First-principles data

Calculations on W at the coincidence interface of Ir(111) with Ti-terminated TiN(111) (most stable site, one solute atom per 1.02 nm², matched at 16:13 surface cells, rotated by 13.9°, TiN strained by 0.8% and 0.8%) with r²SCAN (remark: an idealized interface, with no sites tried inside the TiN) yield a shortest W-Ir distance from the solute of 2.68 Å, a Bader charge of the W solute of 1.34 e, a Hirshfeld magnetic moment of the W solute of 0.00 μB and a Voronoi volume of the W solute of 14.1 Å³.